First-principles data

Compound & Symmetry & System & Method & Remark & Result \\
\hline
monoclinic HfO2 & P21/c & Sn on Hf's site next to interstitial F, charge -1 & DFT-r2SCAN & such values missed their lab check & initial-state O 1s binding-energy shift from the perfect crystal (one atom 0.2 Å from the defect's centre) -0.24 eV; initial-state O 1s binding-energy shift from the perfect crystal (mean over 2 atoms 2.5 Å from the defect's centre) -0.47 eV; initial-state O 1s binding-energy shift from the perfect crystal (one atom 2.6 Å from the defect's centre) -0.31 eV; initial-state O 1s binding-energy shift from the perfect crystal (mean over 2 atoms 2.9 Å from the defect's centre) -0.16 eV; initial-state O 1s binding-energy shift from the perfect crystal (one atom 3.1 Å from the defect's centre) -0.07 eV; initial-state O 1s binding-energy shift from the perfect crystal (one atom 3.3 Å from the defect's centre) -0.26 eV \\
α-quartz SiO2 & P3221 & Sn on Si's site next to interstitial F, charge -1 & DFT-r2SCAN & such values missed their lab check & initial-state O 1s binding-energy shift from the perfect crystal (one atom 2.1 Å from the defect's centre, the lower in value of 2 sorts there) -1.68 eV; initial-state O 1s binding-energy shift from the perfect crystal (one atom 2.1 Å from the defect's centre, the higher in value of 2 sorts there) -1.49 eV; initial-state O 1s binding-energy shift from the perfect crystal (one atom 2.3 Å from the defect's centre) -1.26 eV; initial-state Si 2p binding-energy shift from the perfect crystal (one atom 2.7 Å from the defect's centre) -1.07 eV; initial-state Si 2p binding-energy shift from the perfect crystal (one atom 3.0 Å from the defect's centre) -1.26 eV; initial-state O 1s binding-energy shift from the perfect crystal (one atom 3.0 Å from the defect's centre, the lower in value of 2 sorts there) -1.64 eV \\
sapphire (Al$_{2}$O$_{3}$) & - & defect pair of a C substitutional on Al and a N substitutional on O, q = -2 & DFT-r2SCAN & such values missed their lab check & initial-state O 1s binding-energy shift from the perfect crystal (one atom 2.5 Å from the defect's centre) -1.78 eV; initial-state O 1s binding-energy shift from the perfect crystal (one atom 2.6 Å from the defect's centre, the lower in value of 2 sorts there) -2.03 eV; initial-state O 1s binding-energy shift from the perfect crystal (one atom 2.6 Å from the defect's centre, the higher in value of 2 sorts there) -1.83 eV; initial-state O 1s binding-energy shift from the perfect crystal (one atom 2.7 Å from the defect's centre, the lower in value of 2 sorts there) -2.14 eV; initial-state O 1s binding-energy shift from the perfect crystal (one atom 2.7 Å from the defect's centre, the higher in value of 2 sorts there) -0.58 eV; initial-state O 1s binding-energy shift from the perfect crystal (mean over 2 atoms 2.8 Å from the defect's centre) -0.60 eV \\
monoclinic ZrO$_{2}$ & - & defect pair of a N substitutional on O and a Si substitutional on Zr, -1 charge state, on the oxygen site with 4 zirconium neighbors between 2.15 and 2.27 Å & DFT-r2SCAN & such values missed their lab check & initial-state O 1s binding-energy shift from the perfect crystal (one atom 1.9 Å from the defect's centre) 0.18 eV; initial-state O 1s binding-energy shift from the perfect crystal (one atom 2.1 Å from the defect's centre) 0.24 eV; initial-state O 1s binding-energy shift from the perfect crystal (one atom 2.4 Å from the defect's centre) 0.19 eV; initial-state O 1s binding-energy shift from the perfect crystal (one atom 2.7 Å from the defect's centre, the lower in value of 2 sorts there) -0.76 eV; initial-state O 1s binding-energy shift from the perfect crystal (one atom 2.7 Å from the defect's centre, the higher in value of 2 sorts there) -0.68 eV; initial-state O 1s binding-energy shift from the perfect crystal (one atom 3.1 Å from the defect's centre) -0.10 eV \\
InGaZnO4 & P2/m & vacancy of O next to a vacancy of Zn, Ga and Zn ordered in rows, charge 0, on the O site with 2 Ga at 1.88 to 2.15 Å and 2 Zn at 1.97 Å & DFT-r2SCAN & such values missed their lab check & initial-state O 1s binding-energy shift from the perfect crystal (one atom 3.1 Å from the defect's centre, the higher in value of 2 sorts there) 0.82 eV; initial-state O 1s binding-energy shift from the perfect crystal (one atom 3.3 Å from the defect's centre) 0.28 eV; initial-state O 1s binding-energy shift from the perfect crystal (one atom 4.2 Å from the defect's centre, the lower in value of 2 sorts there) 0.29 eV; initial-state O 1s binding-energy shift from the perfect crystal (one atom 4.2 Å from the defect's centre, the higher in value of 2 sorts there) 0.36 eV \\
HfZrO4 & Pc & W on Hf's site next to interstitial O, polar orthorhombic phase, Hf and Zr in alternate (001) planes, charge +2, on the O site with 2 Zr at 2.04 to 2.16 Å and 1 Hf at 2.13 Å & DFT-r2SCAN & such values missed their lab check & initial-state O 1s binding-energy shift from the perfect crystal (one atom 3.1 Å from the defect's centre) 1.30 eV; initial-state O 1s binding-energy shift from the perfect crystal (one atom 3.2 Å from the defect's centre) 0.37 eV; initial-state O 1s binding-energy shift from the perfect crystal (one atom 3.3 Å from the defect's centre, the lower in value of 2 sorts there) 0.26 eV; initial-state O 1s binding-energy shift from the perfect crystal (one atom 3.3 Å from the defect's centre, the higher in value of 2 sorts there) 0.95 eV; initial-state O 1s binding-energy shift from the perfect crystal (mean over 2 atoms 3.8 Å from the defect's centre) 0.15 eV \\